DFT results

Crystal & Symmetry & Method & Calculated band gap [eV] \\
\hline
HfNi4Si3 & Cmm2 & WC & 0.00 \\